Calculations on tetragonal vanadium difluoride (P42/mnm) (temperature: 300) with Boltzmann equation in r²SCAN+U yield a mean fractional phonon linewidth ⟨Γ/ω⟩ at T = 300 K from r²SCAN+U of 1.5 % and a relative contribution of phonon coherences to the lattice thermal conductivity at 300 K (BTE, r2SCAN+U) of 2.00 %.
Calculations on langbeinite-type Mo3Ni2Cs2O12 (temperature: 300) with Boltzmann equation in r²SCAN+U yield a mean fractional phonon linewidth ⟨Γ/ω⟩ at T = 300 K from r²SCAN+U of 5.2 % and a relative coherence contribution to the lattice thermal conductivity at 300 K (r2SCAN+U) of 56 %.
Calculations on rhombohedral Ni5Sr6O15 (R32) (temperature: 300) with Boltzmann equation in r²SCAN+U yield a mean fractional phonon linewidth ⟨Γ/ω⟩ at T = 300 K from r²SCAN+U of 3.7 % and a relative contribution of phonon coherences to the lattice thermal conductivity at 300 K (BTE, r2SCAN+U) of 22.88 %.
With Boltzmann equation in r²SCAN+U, we obtain for monoclinic Co5CaO10 (C2/c) (temperature: 300) a mean fractional phonon linewidth ⟨Γ/ω⟩ at T = 300 K from r²SCAN+U of 0.6 %.
With Boltzmann equation in r²SCAN+U, we obtain for Ca2CuTeO6 (P-1) (temperature: 300) a mean fractional phonon linewidth ⟨Γ/ω⟩ at T = 300 K from r²SCAN+U of 2.5 % and a relative contribution of phonon coherences to the lattice thermal conductivity at 300 K (BTE, r2SCAN+U) of 14.75 %.
Calculations on monoclinic V3Ni2AgCa2O12 (P21/c) (temperature: 300) with Boltzmann equation in r²SCAN+U yield a mean fractional phonon linewidth ⟨Γ/ω⟩ at T = 300 K from r²SCAN+U of 4.0 % and a relative coherence contribution to the lattice thermal conductivity at 300 K (r2SCAN+U) of 60 %.
Calculations on monoclinic NiKO2 (C2/m) (temperature: 300) with Boltzmann equation in r²SCAN+U yield a mean fractional phonon linewidth ⟨Γ/ω⟩ at T = 300 K from r²SCAN+U of 2.7 % and a relative contribution of phonon coherences to the lattice thermal conductivity at 300 K (BTE, r2SCAN+U) of 4.83 %.
With Boltzmann equation in r²SCAN+U, we obtain for rhombohedral Fe2KSbO6 (R-3) (temperature: 300) a mean fractional phonon linewidth ⟨Γ/ω⟩ at T = 300 K from r²SCAN+U of 2.2 % and a relative contribution of phonon coherences to the lattice thermal conductivity at 300 K (BTE, r2SCAN+U) of 4.20 %.
With Boltzmann equation in r²SCAN+U, we obtain for trigonal Ni3Mg8O12 (P3112) (temperature: 300) a mean fractional phonon linewidth ⟨Γ/ω⟩ at T = 300 K from r²SCAN+U of 1.7 %.
With Boltzmann equation in r²SCAN+U, we obtain for RbNaMo2O4 (R-3m) (temperature: 300) a mean fractional phonon linewidth ⟨Γ/ω⟩ at T = 300 K from r²SCAN+U of 1.1 % and a relative contribution of phonon coherences to the lattice thermal conductivity at 300 K (BTE, r2SCAN+U) of 1.59 %.
With Boltzmann equation in r²SCAN+U, we obtain for triclinic Ti2Al4Ni7BaO18 (P-1) (temperature: 300) a mean fractional phonon linewidth ⟨Γ/ω⟩ at T = 300 K from r²SCAN+U of 1.6 % and a relative contribution of phonon coherences to the lattice thermal conductivity at 300 K (BTE, r2SCAN+U) of 14.80 %.
Calculations on tetragonal Mo2Lu2O7 (I41/a) (temperature: 300) with Boltzmann equation in r²SCAN+U yield a mean fractional phonon linewidth ⟨Γ/ω⟩ at T = 300 K from r²SCAN+U of 22.8 %.
Calculations on ZrWO4 (R-3m) (temperature: 300) with Boltzmann equation in r²SCAN+U yield a mean fractional phonon linewidth ⟨Γ/ω⟩ at T = 300 K from r²SCAN+U of 2.3 % and a relative contribution of phonon coherences to the lattice thermal conductivity at 300 K (BTE, r2SCAN+U) of 4.38 %.
With Boltzmann equation in r²SCAN+U, we obtain for orthorhombic WVBiO6 (Pna21) (temperature: 300) a mean fractional phonon linewidth ⟨Γ/ω⟩ at T = 300 K from r²SCAN+U of 3.4 % and a relative contribution of phonon coherences to the lattice thermal conductivity at 300 K (BTE, r2SCAN+U) of 31.09 %.
Calculations on monoclinic chromium(III) tantalate (P2/m) (temperature: 300) with Boltzmann equation in r²SCAN+U yield a mean fractional phonon linewidth ⟨Γ/ω⟩ at T = 300 K from r²SCAN+U of 1.7 % and a relative contribution of phonon coherences to the lattice thermal conductivity at 300 K (BTE, r2SCAN+U) of 4.00 %.
Calculations on tetragonal CuTlO (I-4m2) (temperature: 300) with Boltzmann equation in r²SCAN+U yield a mean fractional phonon linewidth ⟨Γ/ω⟩ at T = 300 K from r²SCAN+U of 8.4 %.